{"formula": "amorphous indium zinc oxide with an atomic In:Zn ratio of 2:1", "case": "In atom (bonded to 5 O; 3.68 Å from the defect) at an O vacancy (charge 0; the missing O was bonded to 3 In and 1 Zn; nearest metals In at 2.0 Å, In at 2.1 Å, In at 2.5 Å, Zn at 2.8 Å and In at 3.0 Å)", "xc": "DFT-r2SCAN", "remark": "not checked against measurements; a learned potential made the glass; it may ionize in a larger cell; with the core hole its sign may differ", "In 1s binding energy shift without final-state effects, relative to the In average in the defect-free film [eV]": 0.02, "initial-state indium 1s core-electron binding energy minus that of the same atom without the defect [eV]": 0.01}